First-principles data

tetragonal BaSrFe2O6 (#123) by hybrid DFT (HSE06) → maximum absolute site-projected moment within Fe spheres 3.55 μ_B
Ba4Fe3O10 (Cmce) by hybrid DFT (HSE06) → maximum absolute site-projected moment within Fe spheres 3.36 μ_B